reaction AlCl2(OH)(g) + e⁻ → AlCl2⁺(g) + OH(g) + 2e⁻; CCSD(T)//ωB97X-D3(BJ) (remark: not checked against measurements); thermodynamic threshold energy at 0 K: 13.30 eV
melt-quenched amorphous InGaZnO4 (quench rate 270 K/ps), O atom (bonded to 1 In and 3 Zn; to 1 In and 2 Zn without the defect; 3.32 Å from the defect) at an O vacancy (charge 0; the missing O was bonded to 2 In and 1 Ga; nearest metals In at 1.0 Å, In at 2.2 Å, Ga at 2.9 Å, Ga at 3.4 Å and Zn at 3.7 Å); HSE06 on r²SCAN geometries (remark: such values missed their lab check; a learned potential made the glass; the structure isn't a minimum in HSE06); ¹⁷O quadrupolar coupling constant C_Q: 1.75 MHz
model SiOCH: methylated a-SiO2, 2.8 Si-CH3 nm⁻², 1.4 OH nm⁻², reaction [C8H17O3P]H* + Ru(EtCp)2 → [C8H17O3P]Ru(EtCp)* + EtCpH (Ru(EtCp)2 = bis(ethylcyclopentadienyl)ruthenium) at a full inhibitor layer of octylphosphonic acid (bound by OctPO3H2 + OH* → PC8H18O3* + H2O; 0.7 per nm²), surface cell area 1.45 nm², p = 10 Pa; transition-state theory on ωB97M-V//r²SCAN+rVV10 (remark: not checked against measurements; an unconfirmed saddle; one patch of a glass that a learned potential made; the product can fall back, so it assumes a further step that takes 1 s; the separated products may be too high; the slab may have a lower form; with estimated vibrations); log10 of the net turnover frequency in s⁻¹ at 150 °C, neglecting competing reactions: -19.5; log10 of the net turnover frequency in s⁻¹ at 250 °C, neglecting competing reactions: -15.6; log10 of the net turnover frequency in s⁻¹ at 350 °C, neglecting competing reactions: -13.2
reaction N2H⁺(g) → NH(g) + N⁺(g), parent molecule: diazenyl radical; ωB97M-V//ωB97X-D3(BJ) (remark: not checked against measurements); dissociation energy D_0: 12.32 eV
Ru(0001): cyclo[C(CHCH2)CHCHCHCH]* → cyclo[C(CHCH)CHCHCHCH]* + H*; rev-vdW-DF2 (remark: not checked against measurements); reaction energy with each species adsorbed separately: -0.18 eV
Si(001)(2×1)-H, band of the bend of SiH bonded to three Si (4 modes per cell) at the reacting site after the step H* + H* → H2(g) (with one atom from each of two neighbouring top atoms that aren't dimerised (SiH-H and SiH-H); each site atom also has an outer H), simulation cell of 2.4 nm²; r²SCAN+rVV10 (remark: the product may have lower forms); minimum harmonic wavenumber among the band's modes: 599 cm^-1; harmonic wave number of the uppermost mode in the band: 633 cm^-1
bare (0001) surface of α-Al2O3, I atom (bonded to Hf) of intact adsorbed HfI4, coverage = 0.73/nm2; HSE06 ΔSCF on r²SCAN+rVV10 geometries (remark: its lab check passed, but had no case like this; at best metastable, as a reacted form is lower); I 3d5/2 binding energy (referenced to the vacuum level of the adsorbate-free surface, calibrated to one measured line): 623.87 eV
monoclinic hafnia, Mo interstitial defect (Mo_{i}), charge -3, spin 1/2, about C1 symmetry, nucleus: Hf with 7 O at 2.04 to 2.25 Å, 4.4 Å from the atom with the most spin; hybrid DFT (HSE06) (remark: this charge is never the stable one); ∫(ρ↑ − ρ↓) dV over the atom's Voronoi cell: 0.008 electrons; d-projected spin magnetization within the atom's PAW sphere: 0.007 electrons